According to r²SCAN, a neutral iridium vacancy (site 2 of 2) in tetragonal Ir₃Pt (I4/mmm) (32-atom cell) has a mean outward NN displacement Δr around the defect of -0.021 Å and a maximum displacement of a host atom from its unrelaxed position of 0.071 Å.
At the r2SCAN+SOC level, tetragonal SrPtGa₃ (100) (I4mm) (10.9 Å film) shows a work function φ of 3.82 eV.
According to PBEsol, tin replacing indium in hexagonal indium monobismuthide (P-6m2) (1 in 18) (remark: doubtful: the cells may differ in a second way, such as a distortion that only some of them made, so their differences needn't come from the stated change) has an electronic DOS in a window of about ±0.4 eV centered on the Fermi energy of 0.515 states/eV per atom.
At the HSE06 level, Ca substituting for Ba in BaYIn2 (P4/mmm) (1 in 8) shows a substitution energy of 0.30 eV.
According to HSE06, monoclinic SrV₃O₈ (110) (C2/m) (9.3 Å film) has a computed bandgap energy of 2.58 eV.
According to r²SCAN, palladium replacing iridium in rutile-type iridium(IV) oxide (1 in 8) has an electronic DOS in a window of about ±0.4 eV centered on the Fermi energy of 0.504 states/eV per atom.
According to HSE06, monoclinic Cd₂Hg₂STe₃ (Cm) has a computed bandgap energy of 0.31 eV.
At the PBEsol level, a neutral S vacancy (next to 3 Zr) in a sheet of Zr3TiS8 (36-atom cell) (remark: doubtful) shows a work function φ of 5.28 eV.
According to PET-MAD-S 1.6 (machine-learned potential), orthorhombic TaIrSi (Pnma) has a heat of formation of -0.88 eV atom⁻¹.
According to r²SCAN, silver replacing nickel (site 1 of 4) in hexagonal FeNi₇ (P-6m2) (3.57% Ag) has a max. atomic spin moment ms of 2.863 μ_B.
According to PBEsol, monoclinic Pt₃S₂Se₂Te₂ (110) (C2/m) (11.0 Å film) has an E_surf of 0.85 J/m2.
According to HSE06, copper replacing zinc in monoclinic PbCd₂ZnSe₄ (Cm) (1 in 4) (remark: doubtful: the k-mesh, or the interpolation on it, may be too coarse) has a computed largest spacing between adjacent energy levels near the Fermi level of 0.698 eV.
According to PBEsol, La3Pd2Au3 (Cmcm) has a K0 of 86 GPa.
According to PBEsol, tetragonal Sr₃Au₂Sn (110) (P4/mmm) (10.7 Å film) has an E_surf of 0.58 J/m2.
According to r²SCAN, rhombohedral BaSrPdAl (11-20) (R3m) (8.8 Å film) has an E_surf of 0.56 J/m2.
At the G0W0+BSE level, a sheet of ZnPSeS2 (C2/m) (1 layer) shows an Eb (lowest direct exciton) of 0.740 eV and a lowest dipole-allowed exciton energy of 3.707 eV.